Within PBEsol on r2SCAN+rVV10 geometries, anatase-phase TiO₂ in which 2 Y and 1 Mo replace Ti atoms in a cell of 8 formula units (space group P1, fully optimized lattice, most stable atomic arrangement found, axes referred to ideal anatase with a ≤ b) (remark: not checked against measurements; the anatase cell is partly reconstructed) is found to have a mean Born effective charge of Mo along a of 4.59 e, a mean Born effective charge of Mo along b of 6.82 e, a mean Born effective charge of Mo along c of 5.40 e, a mean Born effective charge of O along a of -2.71 e, a mean Born effective charge of O along b of -2.89 e and a mean Born effective charge of O along c of -2.37 e.

the gas-phase DEA reaction NiCl(NH₂) + e⁻ → Ni(NH₂)⁻ + Cl was studied in B2GP-PLYP-D3(BJ)//ωB97X-D3(BJ) (remark: not checked against measurements; a ground state's spin is unsure), where its thermochemical threshold energy at 0 K equals 3.61 eV.

Within rev-vdW-DF2, the RuF₅ + Si → RuF₄ + SiF reaction with all species adsorbed on Ru(0001) (remark: this method missed its lab check) is found to have an activation barrier from the separately adsorbed reactants of 0.45 eV.

a single Cu adatom on free-standing pristine monolayer h-BN under 4% biaxial tensile strain was studied in HSE06+rVV10 on r2SCAN+rVV10 geometries (remark: not checked against measurements), where its barrier to pass through the sheet from where it lands equals 5.38 eV.

the coincidence interface of Cu(111) with Ti-terminated TiN(111) (surface cell ratio 4:3, misorientation 30°, ε1 = -2.4% and ε2 = -2.4% in TiN) was studied in DFT (r2SCAN) (remark: an idealized interface), where its shortest Cu-N distance across the interface equals 3.52 Å and its shortest Cu-Ti distance across the interface equals 2.50 Å.

Al(CH3)2Cp adsorbed on Al-terminated γ-TiAl(110) was studied in detailed balance with unit sticking on rev-vdW-DF2 (remark: this method missed its lab check on binding energies; some starts fell apart, so it may be short-lived), where its log10 of the desorption rate constant in s⁻¹ (200 °C) equals 7.6, its log10 of the desorption rate constant in s⁻¹ (300 °C) equals 9.6 and its log10 of the desorption rate constant in s⁻¹ (400 °C) equals 10.9.

Within ωB97M-V/C-PCM//B3LYP-D4 with no outer waters, the reaction [Ti(OH)₄(H₂O)₂] + C₃H₇NO₂ ⇌ [Ti(C₃H₆NO₂)(OH)₃(H₂O)] + 2 H₂O in aqueous solution (ligand, in any protonation state: β-alaninate) (remark: not checked against measurements, and ωB97M-V/SMD's mean absolute error on binding constants is 8.1 log units) is found to have a log10 of the equilibrium constant at 25 °C of 6.7.

the gas-phase dissociative electron attachment e⁻ + Fe(CO)2(NO) → Fe(CO)(NO)⁻ + CO was studied in PBE0-D3(BJ)//ωB97X-D3(BJ) (remark: not checked against measurements), where its thermochemical threshold energy at 0 K equals 0.12 eV.